First-principles data

## solute Ti at the Σ9 (111)/(-1-15) asymmetric grain boundary ([1-10] tilt axis) in fcc copper, 1.00 nm² per solute atom
DFT (r2SCAN) results
remark: not checked against measurements
free-surface segregation energy, ΔE_seg^FS, relative to substitutional solute in bulk Cu, for the lowest-energy site on either fracture surface (negative = segregation favored): -0.15 eV